Calculated properties

GaAs, Cr replacing Ga (Cr_Ga), charge q = -1, electron spin 2, symmetry ≈ Cs
functional: DD-PBE0 on HSE06 geometries
sum of As atomic spin populations: -0.02 electrons
sum of Cr atomic spin populations: 3.82 electrons
sum of Ga atomic spin populations: 0.20 electrons

a-HfO2 (6.7 OH/nm²), Cl atom (in Cl4Ta; bonded to Ta, and to Hf of the surface) of the adsorbed product of the step O-H* + TaCl5 → O-TaCl4* + HCl, 0.84 nm⁻² coverage
functional: PBEsol ΔSCF on r2SCAN+rVV10 geometries
remark: not checked against measurements; one small patch, and a learned potential made the glass; the product may have lower forms
Cl 2p3/2 core-level shift vs. the mean of the 5 Cl atoms bonded to Ta in gas-phase TaCl5: -2.64 eV

clean gold (111) surface, ordered monolayer of the thiol C11H24OS (R-SH → RS* + ½ H2, R = 11-hydroxyundecyl), areal density 5.49 nm⁻², 2-molecule supercell
functional: rev-vdW-DF2
remark: not checked against measurements; without the herringbone reconstruction
φ (uncoated substrate): 5.47 eV

Si-terminated NiSi2(111)/Ta-terminated TaN(0001) (WC type) coincidence interface with S on the Ni site, 0.88 nm² of interface per solute atom, surface cell ratio 7:12, relative rotation 10.9°, residual TaN strain -1% / -1%
functional: r²SCAN
remark: not checked against measurements; an idealized interface, with no sites tried inside the TaN; the host has moments that may be an artifact; the conductor would break within itself first
free surface segregation energy, bulk NiSi2 substitutional site → NiSi2 fracture surface (negative when surface-bound): -3.72 eV

amorphous In2O3, In atom (with a share of the trapped electrons; neighbours O at 2.09, 2.12, 2.27 and 2.38 Å; nearest metal In at 3.05 Å; 1.94 Å from the defect) at an O vacancy holding one H (charge -1; as H on metal; the missing O was bonded to 4 In; nearest metals In at 1.9 Å, In at 2.2 Å, In at 2.4 Å, In at 2.4 Å and In at 3.4 Å)
functional: r²SCAN
remark: such values missed their lab check, which had only other elements; a learned potential made the glass; it may ionize in a larger cell; metals trap two of the electrons, and in HSE06 such forms are almost never as stable as charge +1; includes a lasting rearrangement of the glass; the sign means little, as η is near 1
¹¹⁵In quadrupolar coupling constant C_Q: -191 MHz
EFG asymmetry parameter η: 0.71

amorphous InGaZnO4 with 6.9 OH per nm², band of the O-H stretch of OH bonded to Ga (one mode per cell) at the reacting site before the step O-SiH2(NEt2)* + H2O → O-SiH2(OH)* + HNEt2 (earlier: SiH2(NEt2)2 binds at O-H and loses NEt2 as HNEt2), 1.2 nm² cell
functional: r2SCAN+rVV10
remark: not checked against measurements; one small patch, and a learned potential made the glass
IR intensity per cell with the field normal to the surface: 2.2 km/mol

reaction Ni(EtCp)2(g) + 1/2 [Al(N(CH3)2)3]2(g) → NiAl(s) + 2 cyclo[C(CHCH3)CHCHCHCH](g) + 3/2 HN(CH3)2(g) + 3/2 CH3NCH2(g) + H2(g)
functional: rev-vdW-DF2
remark: this method missed its lab check, putting depositions too far uphill
E_elec(products) − E_elec(reactants): 3.59 eV
ΔG_rxn (200 °C, each gas at 1 bar): -0.32 eV
ΔG_rxn (300 °C, each gas at 1 bar): -1.04 eV
ΔG_rxn (400 °C, each gas at 1 bar): -1.75 eV

initially clean α-Al2O3(1-102) surface with 0.8 O atoms per nm² each replaced by 2 Cl, 1.22 nm² supercell
functional: HSE06//r2SCAN+rVV10
valence-band maximum (VBM) of the upper half-slab on the absolute vacuum scale: -7.64 eV
vacuum-referenced CBM projected on the upper half of the slab: -2.13 eV